SiGe (F-43m) with Tl on 3.12% of the Si sites (7.3×10²⁰ cm⁻³), ordered alloy, periodic array of neutral dopants, at the undoped r2SCAN lattice, no spin-orbit coupling by r²SCAN (remark: not checked against measurements) -> doping-induced valence band edge shift (aligned at the host cores) 0.205 eV, spectral weight retained by the valence band edge 84 %, Tl contribution to the valence band maximum 6.5 %, ΔE_CBM (doped minus undoped, host cores aligned) 0.051 eV, retained spectral weight at the conduction band minimum (CBM) 97 %, Tl contribution to the conduction band minimum 1.1 %
H-loss channel forming SiH3SiH⁻ in DEA to gaseous Si2H5 by B2GP-PLYP-D3(BJ)//ωB97X-D3(BJ) (remark: not checked against measurements) -> Eth (thermochemical, 0 K) 1.47 eV
elementary step Mo(NH)(CO)3* → Mo(CO)3* + NH* on the Mo/N termination of β-Mo2N(001) by rev-vdW-DF2 (remark: this method missed its lab check) -> transition-state energy relative to the adsorbed reactant 0.64 eV
surface reaction Ti(NH3)Cl_ads → Ti(NH2)Cl_ads + H_ads on TiN(100), N/Ti termination by harmonic transition-state theory on RPBE//rev-vdW-DF2 -> log10 of the forward rate constant in s⁻¹ at 200 °C 6.2, log10 of the forward rate constant in s⁻¹ at 300 °C 7.2, log10 of the forward rate constant in s⁻¹ at 400 °C 7.9, log10(k_rev/s⁻¹) at 300 °C, per site at unit coverages 0.7
amorphous indium gallium zinc oxide with an atomic ratio of In:Ga:Zn = 5:1:3, O atom (bonded to 2 In and 2 Zn at 2.04 to 2.17 Å), pristine, quenched model 2 by r2SCAN with semicore states (remark: such values missed their lab check; a learned potential made the glass) -> ¹⁷O C_Q 2.51 MHz
a-InGaZnO4 surface, OH coverage 6.9 nm⁻², etch step *In + *OH + HF(g) → *In-F + H2O(g) (HF turning OH into H2O, with its F going to In), 1.16 nm² surface cell by r2SCAN+rVV10 (remark: not checked against measurements; a higher saddle may lie on the way; one patch of a glass that a learned potential made; the saddle covers only a later part of the step; the surface is metastable, as it has a lower form) -> ΔE‡ relative to the initial state 0.02 eV, transition-state energy relative to the separated reactants -1.02 eV, effective barrier including desorption, defined as the largest rise from any state to a later state 0.68 eV
isolated neutral V–Nb atom pair, head-on approach along the lowest potential curve found, at the stated c.m. energy by scalar-relativistic CCSD(T) (remark: not checked against measurements) -> distance of closest approach at 3000 eV 0.4005 Å
gas-phase dissociative ionization e⁻ + Ru(CO)3(py) → Ru(CO)2(py)⁺ + CO + 2 e⁻, py: pyridine by B2GP-PLYP-D3(BJ)//ωB97X-D3(BJ) (remark: not checked against measurements) -> Eth (thermochemical, 0 K) 8.42 eV
WCl5 on clean monoclinic HfO2(-111), adsorbed as the whole molecule, 0.76 per square nanometre by r2SCAN+rVV10 -> adsorption-induced deformation energy of the surface 1.96 eV, energy cost of distorting the adsorbate from its free geometry to its adsorbed geometry 1.64 eV, ΔE_int of the deformed adsorbate and slab -7.33 eV, nonlocal dispersion contribution to the adsorption energy -0.69 eV, zero-point energy change upon adsorption (ΔZPE) 0.03 eV, highest harmonic wavenumber of the adsorbate 388 1/cm
GdScO3 perovskite, stress-free Pnma structure, pseudocubic axes a ≤ b ≤ c, single domain, 0 K, constant strain by DFT-LDA -> smallest principal static dielectric constant εs,min 21.1, middle eigenvalue of ε_static 24.8, max. principal static k-value 25.9
F⁻-assisted hydrolysis of the Si–Si bond in the silicon cluster model Si(SiH3)2(OH)-SiH3 in aqueous solution, 3 additional explicit water molecules, 1 M etchant, direct pathway without adduct formation by ωB97M-V/SMD//B3LYP-D4 (remark: this method missed its lab check) -> ΔG‡(25 °C, largest rise from reactants or any earlier minimum) 82.9 kJ mol⁻¹, log10 of the Eyring rate constant per bond (s⁻¹) at 25 °C and 1 M etchant -1.7, dilute-limit log k at 25 °C (k = second-order Eyring rate constant per bond in M⁻¹ s⁻¹) -1.7
Co (Fm-3m), Fe on Co's site by GGA-PBEsol -> on-site magnetic moment of the solute 2.5 μB, ΔM_tot (defective minus pristine cell) 0.8 μB
boron-doped silicon (Fd-3m) with a substitutional dopant concentration of 7.7×10²⁰ cm⁻³ (1.56 at.%), neutral dopants in a periodic supercell, undoped r2SCAN lattice parameters, without SOC by TASK on r2SCAN geometries (remark: not checked against measurements) -> relative band velocity at EF (doped/undoped, with the dopant-array band-folding correction) 1, spectral weight retained by the unfolded band at EF 99 %, fraction of the band's weight on boron at the Fermi surface 2.2 %, replaced-atom character of the undoped band at the Fermi surface 1.6 %
CF3 on the bare (001) surface of TiSi2 in the C54 structure, adsorbed as the whole molecule, 0.64 per square nanometre by r2SCAN+rVV10 (remark: the thin slab distorts; the surface is metastable, as it has a lower form) -> shortest interfacial F-Ti bond, adsorbate F to substrate Ti 2.24 Å, shortest interfacial C-Si bond, adsorbate C to substrate Si 1.98 Å, largest Δr(C–F) upon adsorption 0.138 Å
Si,Ce-codoped polar orthorhombic HfO2 (Pca2₁) with 6.25% Si and 6.25% Ce on the cation sites, σ = 0, Hf28Si2Ce2O64 SQS (one configuration), monodomain, direction 1 = longest axis, direction 3 = +P defined from the fluorite structure by r2SCAN+rVV10 (remark: not checked against measurements) -> elastic stiffness C44 84 GPa, elastic stiffness C55 54 GPa, elastic stiffness C66 101 GPa
reaction [Fe(NH3)3(H2O)3]²⁺ + NH3 ⇌ [Fe(NH3)4(H2O)2]²⁺ + H2O in aqueous solution by r2SCAN-D4/SMD//B3LYP-D4 with 12 explicit outer waters (remark: the same calculation in ωB97M-V/SMD missed its lab check; the method's mean absolute error on like measurements is 1.9 log units; a species may have a lower form) -> decadic logarithm of the complexation constant at 25 °C 1.3